monoclinic Ag1 Te2 Tl3 (space group P2<sub>1</sub>/c) was studied in HSE06, where its computed energy gap equals 0.91 eV.